Computed values

K4SbP2 [Cmcm, no. 63] by PET-MAD-S 1.6 (machine-learned potential) → bulk modulus 20 GPa
GeSi4C [Cm, no. 8], (0 1 0) slab, d_slab = 5.4 Å by DFT-LDA → density of states within about 0.2 eV of the Fermi level 0.264 states/eV per atom
Sn2SiGe3 [Imm2, no. 44], (1 0 0) slab, H-capped slab of thickness 8.3 Å by r2SCAN meta-GGA → computed smallest direct gap 0.700 eV
In3Sc3Y2N8 [Cmm2, no. 35] by PET-OMAD-S (machine-learned potential) → shear modulus (Hill average) 106.2 GPa, Young's modulus (Hill average) 265.4 GPa
Ge3Si3N8 [Pm, no. 6], V_{Ge} (q = 0) (site 1 of 3), 28-atom supercell, referenced to the pure elements by DFT-LDA (remark: doubtful: it includes the strain energy of another functional's geometry) → defect formation energy 9.72 eV
TaScB2 [Pmn2_1, no. 31], (1 1 0) slab, d_slab = 8.4 Å by rev-vdW-DF2 → work function 3.98 eV
ZnMgTe2 [R3m, no. 160], Ga_{Zn} (site 1 of 2), 1/8 substitution by r²SCAN+D3(BJ)-ATM (remark: doubtful: the moment doesn't fit the electron count, so bands are partly filled on this k-mesh) → net spin moment of the cell 0.596 μB, largest spin moment on one atom 0.139 μB
bcc Fe [Im-3m], (001) surface, 11.3 Å film by DFT (PBE) → density of states within about 0.2 eV of the Fermi level 1.184 states/eV per atom, spin polarisation near the Fermi level -10.01 %, largest spin moment on one atom 2.951 μB
GeO2 [P1, no. 1] by rVV10 (remark: doubtful: it includes the strain energy of another functional's geometry) → energy of formation -1.51 eV per atom [measured: GeO2 (hexagonal, P3121): formation enthalpy = -551 kJ/mol (298 K)]
TaP [I4_1md, no. 109], (1 1 0) slab, d_slab = 5.9 Å by r2SCAN meta-GGA → work function 3.85 eV
GeSi3 [R3m, no. 160], Si_{Ge} (q = 0) (site 1 of 2), periodic cell with 32 atoms by DFT (PBEsol) → mean outward shift of the defect site's first shell of neighbours -0.033 Å, largest shift of a host atom 0.039 Å
VTiSi4 [Amm2, no. 38], (0 1 0) slab, d_slab = 5.2 Å by DFT (PBEsol) → density of states within about 0.2 eV of the Fermi level 0.746 states/eV per atom
NbYO4 [P2/c, no. 13] by MACE-MPA-0 (machine-learned potential) → shear modulus (Hill average) 59.61 GPa, Young's modulus (Hill average) 156.9 GPa, highest zone-centre vibration of the computed cell 756.2 cm⁻¹, Poisson's ratio (Hill average) 0.317, longitudinal speed of sound in a polycrystal 6.446 km/s, transverse speed of sound in a polycrystal 3.340 km/s
InGa2AsP2 [Cc] by DFT (PBEsol) → volume 22.5 Å³ per atom
Al2GaAs3 [I-4m2, no. 119], (1 0 0) slab, d_slab = 6.0 Å by DFT-LDA → electron affinity 5.06 eV
Al2NiRu [P4/mmm, no. 123], Ir_{Ru}, 1/8 substitution by DFT (PBE) → density of states within about 0.4 eV of the Fermi level 0.340 states/eV per atom